Calculated properties

| crystal | symmetry | system | theory | result |
|---|---|---|---|---|
| Rh2LaP2 | I4/mmm | - | GGA-PBE | density 7.59 g/cm³; cohesive energy 5.62 eV/atom; states at Fermi level 0.93 per eV per atom |
| sodium hafnate | P6_3/mcm | - | GGA-PBE | calculated band gap 3.12 eV |
| AlSeCl | Pnnm | - | r²SCAN+rVV10 | volume 25.5 Å³ per atom |
| Os2Sr2Ba2O9 | P321 | transition: Néel | r²SCAN linear response, Monte Carlo | Néel temperature by linear response 338 K |
| Pb5KF11 | Amm2 | - | r²SCAN | volume 17.3 Å³ per atom |
| V2Ti2K3F13 | I4/mmm | - | r²SCAN+U | density 3.49 g/cm³; energy above competing phases 35 meV/atom |
| MgRu2P2 | I4/mmm | - | r²SCAN | net moment 0.00 μB per atom |
| BiTl2SbO4 | C2 | - | r²SCAN+rVV10 | volume 20.0 Å³ per atom |